{"formula": "GaAlN2", "sg": "P3m1", "case": "+1.2% biaxial strain in the (10-10) plane", "xc": "GGA-PBEsol", "energy relative to the unstrained cell [meV/atom]": 3.531, "mean in-plane stress, positive in tension [GPa]": 4.630}
{"formula": "Ni2SiO4", "sg": "Fd-3m, #227", "case": "biaxial ε∥ = +1.5%, (111) plane", "xc": "rigid-ion Morse (force field)", "energy relative to the unstrained cell [meV/atom]": 5.075, "mean in-plane stress, positive in tension [GPa]": 5.589}
{"formula": "wurtzite ZnTe", "sg": "P63mc, #186", "case": "shear strain of +2.25% between the [0001] and [1-100] directions", "xc": "PBEsol+D3", "energy relative to the unstrained cell [meV/atom]": 0.791, "shear stress [GPa]": 0.403}
{"formula": "ordered In0.5Al0.5Sb", "sg": "P-4m2, #115", "case": "+2% equibiaxial strain in (001), other strain components zero", "xc": "mBEEF", "energy relative to the unstrained cell [meV/atom]": 7.849, "mean in-plane stress, positive in tension [GPa]": 1.928}
{"formula": "CsFrAt2", "sg": "P4/mmm, #123", "case": "biaxial ε∥ = -1.6%, (001) plane", "xc": "optB86b-vdW", "energy relative to the unstrained cell [meV/atom]": 2.182, "mean in-plane stress, positive in tension [GPa]": -0.425}
{"formula": "hafnon (HfSiO4)", "case": "shear strain of +4.5% between the [110] and [001] directions", "xc": "r²SCAN", "energy relative to the unstrained cell [meV/atom]": 8.034, "shear stress [GPa]": 5.363}
{"formula": "ZnCd3SSe2Te", "sg": "Cm", "case": "+3% uniaxial strain along [010], other dimensions held", "xc": "Stillinger-Weber (force field)", "energy relative to the unstrained cell [meV/atom]": 7.003, "uniaxial stress, positive in tension [GPa]": 2.718}
{"formula": "ordered ZnS0.5Se0.5", "sg": "I-42d, #122", "case": "biaxial ε∥ = -0.5%, (110) plane", "xc": "MACE-MPA-0 (machine-learned potential)", "energy relative to the unstrained cell [meV/atom]": 0.414, "mean in-plane stress, positive in tension [GPa]": -0.607}
{"formula": "ordered In0.25Ga0.25Al0.5P", "sg": "Amm2, #38", "case": "biaxial ε∥ = +1%, (001) plane", "xc": "GGA-PBEsol", "energy relative to the unstrained cell [meV/atom]": 1.468, "mean in-plane stress, positive in tension [GPa]": 1.147}
{"formula": "Ni2Ti", "sg": "Cmcm, #63", "case": "-1% strain applied along the [010] axis", "xc": "HSE", "remark": "doubtful", "energy relative to the unstrained cell [meV/atom]": 0.220, "uniaxial stress, positive in tension [GPa]": -1.133}
{"formula": "ordered Ga0.2Al0.8As0.2Sb0.8", "sg": "R3m, #160", "case": "biaxial ε∥ = +3%, (0001) plane", "xc": "HSE", "energy relative to the unstrained cell [meV/atom]": 19.20, "mean in-plane stress, positive in tension [GPa]": 3.445}
{"formula": "BaAg2SnS4", "sg": "I222", "case": "-3.6% uniaxial strain along [010], other dimensions held", "xc": "r²SCAN", "energy relative to the unstrained cell [meV/atom]": 5.467, "uniaxial stress, positive in tension [GPa]": -2.051}
{"formula": "inverse Heusler Mn2RuSn", "sg": "F-43m", "case": "-1.5% biaxial strain in the (111) plane, other dimensions held", "xc": "SevenNet-l3i5 (machine-learned potential)", "energy relative to the unstrained cell [meV/atom]": 5.563, "mean in-plane stress, positive in tension [GPa]": -3.904}
{"formula": "infinite-layer CuCaO2", "case": "-0.75% strain applied along the [110] axis", "xc": "PET-MAD-S 1.6 (machine-learned potential)", "energy relative to the unstrained cell [meV/atom]": 0.704, "uniaxial stress, positive in tension [GPa]": -2.572}
{"formula": "gamma-Mg2GeO4", "case": "+3% uniaxial deformation along [001], cell otherwise fixed", "xc": "r²SCAN", "energy relative to the unstrained cell [meV/atom]": 7.853, "uniaxial stress, positive in tension [GPa]": 8.105}
{"formula": "GaAlB2N4", "sg": "Amm2", "case": "+1.6% biaxial strain in the (001) plane, other dimensions held", "xc": "OFR2", "energy relative to the unstrained cell [meV/atom]": 7.019, "mean in-plane stress, positive in tension [GPa]": 8.751}
{"formula": "ordered Sc0.25Al0.75N", "sg": "Amm2, #38", "case": "biaxial ε∥ = +2%, (010) plane", "xc": "PET-MAD-S 1.6 (machine-learned potential)", "energy relative to the unstrained cell [meV/atom]": 10.47, "mean in-plane stress, positive in tension [GPa]": 7.253}
{"formula": "h-MgO", "case": "biaxial ε∥ = -1.5%, (11-20) plane", "xc": "MACE-MPA-0 (machine-learned potential)", "energy relative to the unstrained cell [meV/atom]": 2.592, "mean in-plane stress, positive in tension [GPa]": -2.451}
{"formula": "rhombohedral LaAlO3", "sg": "R-3c", "case": "-1% uniaxial strain along [11-20]", "xc": "PET-MAD-S 1.6 (machine-learned potential)", "energy relative to the unstrained cell [meV/atom]": 1.068, "uniaxial stress, positive in tension [GPa]": -3.059}
{"formula": "ordered Mg0.25Zn0.75O", "sg": "P-4m2, #115", "case": "+3% equibiaxial strain in (001), other strain components zero", "xc": "r²SCAN", "energy relative to the unstrained cell [meV/atom]": 18.34, "mean in-plane stress, positive in tension [GPa]": 7.926}
{"formula": "ordered Zn0.5Cd0.5O", "sg": "P4/mmm, #123", "case": "+3.6% uniaxial deformation along [001], cell otherwise fixed", "xc": "MACE-MPA-0 (machine-learned potential)", "energy relative to the unstrained cell [meV/atom]": 9.058, "uniaxial stress, positive in tension [GPa]": 6.198}
{"formula": "NiMg2N2", "sg": "C2/m, #12", "case": "biaxial ε∥ = +1.5%, (001) plane", "xc": "PET-MAD-S 1.6 (machine-learned potential)", "energy relative to the unstrained cell [meV/atom]": 4.078, "mean in-plane stress, positive in tension [GPa]": 3.587}
{"formula": "Ga3Y6Mg2Si", "sg": "I4mm, #107", "case": "biaxial ε∥ = -0.8%, (001) plane", "xc": "MACE-MPA-0 (machine-learned potential)", "energy relative to the unstrained cell [meV/atom]": 0.403, "mean in-plane stress, positive in tension [GPa]": -0.316}
{"formula": "Sr2AlNbO6", "sg": "I4/m", "case": "+1.2% uniaxial strain along [110]", "xc": "MACE-MPA-0+D3(BJ) (machine-learned potential)", "energy relative to the unstrained cell [meV/atom]": 1.206, "uniaxial stress, positive in tension [GPa]": 2.648}